Simulation summary

1. MoGe₄P₄ (P1̄): r²SCAN+rVV10 volume 18.9 Å³/atom
2. VMoCoAgZnSi (P4/nmm): r²SCAN volume 13.9 Å³/atom